First-principles data

Co<sub>6</sub>PdPtSi<sub>8</sub> (R3)
functional: GFN1-xTB (tight binding)
volume per atom: 12.4 Å3/atom

Li<sub>2</sub>PtSb (F-43m), Si incorporated on the Sb sublattice, 1 in 8
functional: SevenNet-l3i5 (machine-learned potential)
energy of substitution: -0.24 eV

ordered CaSe<sub>0.75</sub>S<sub>0.25</sub> (Pm-3m)
functional: PET-MAD-S 1.6+D3(BJ) (machine-learned potential)
bulk modulus B<sub>0</sub>: 53 GPa

Si<sub>4</sub>C<sub>3</sub>Ge (P-43m), B incorporated on the C sublattice, 1 in 12
functional: PET-MAD-S 1.6 (machine-learned potential)
energy of substitution: 0.04 eV

delta′-NbN
functional: LDA
mean density of states in a window of roughly ±0.2 eV centred on E<sub>F</sub>: 0.204 states/eV per atom
average Fermi velocity: 4.723 10⁵ m/s

theta-Al<sub>2</sub>O<sub>3</sub>
functional: PBEsol+D3
remark: doubtful: it includes the strain energy of another functional's geometry
formation enthalpy: -3.11 eV atom⁻¹
experiment: Al2O3 (phase not stated): formation enthalpy = -1669.8 kJ/mol, or -3.4613 eV/atom (298 K)

ordered BiSbTe<sub>0.5</sub>Se<sub>2.5</sub>, nanosheet
functional: PBE
average nearest-neighbour interatomic distance: 2.833 Å
vertical distance between the top and bottom atoms: 7.260 Å
lattice parameter a: 4.157 Å
cell length b: 7.237 Å
average distance from Te to its 3 nearest neighbors: 3.148 Å
average distance from Se to its 3 nearest neighbors: 2.893 Å

MoNi (P4/mmm), (110)-oriented surface, 11.1 Å film
functional: PBE
vacuum work function: 4.28 eV

ordered Si<sub>0.5</sub>Ge<sub>0.5</sub>O<sub>2</sub> (P-42<sub>1</sub>m), (100)-oriented surface, 6.5 Å film
functional: r2SCAN
theoretical band-gap energy: 3.47 eV

TiPtSi (Pnma), (010)-oriented surface, 5.7 Å film
functional: PBEsol
surface energy σ: 2.53 J m⁻²

TaNb<sub>2</sub>N<sub>3</sub> (Pmn2<sub>1</sub>), S incorporated on the N sublattice (next to 5 Nb and 1 Ta), 16.7% S
functional: AM05
mean density of states in a window of roughly ±0.4 eV centred on E<sub>F</sub>: 0.202 states/eV per atom

Co<sub>2</sub>Pd<sub>2</sub>N (P4/mmm)
functional: PBE
total magnetic moment per atom: 0.75 μB/atom